Simulation summary

With r2SCAN meta-GGA, we obtain for Ti6TaIn5 [#65] a volume per atom of 18.7 Å3/atom.
Calculations on a substitutional sulfur impurity at the fluorine site (SF) (site 3 of 3) in SrGaF5 [#15] (1 in every 20 substituted) with r2SCAN meta-GGA yield a calculated max. energy gap near EF of 2.807 eV.
With r2SCAN meta-GGA, we obtain for a neutral tin monovacancy (VSn) (next to 4 Ge) in Sn3Ge8Si [#25] (24-atom cell, μi = μi(pure element)) a formation energy of 2.75 eV.
With r²SCAN+SOC, we obtain for a substitutional lead impurity at the titanium site (PbTi) in 211 MAX phase Ti2AlC (1 in every 16 substituted) a D(E) averaged from about 0.4 eV below to about 0.4 eV above EF of 0.379 states/eV per atom.